RPBE ΔSCF on r2SCAN+rVV10 geometries gives an O atom (bonded to C and Si, and to Ru of the surface; one of 2 alike) of intact adsorbed (3-aminopropyl)triethoxysilane on Ru(0001)-p(2×2)-O (θ = 1/4, hcp sites) (at a coverage of 0.57/nm²) (remark: not checked against measurements) a core-level O 1s binding-energy shift (relative to O bonded to C and Si in gaseous APTES, after adding the adsorbate-free surface's work function) of 0.11 eV.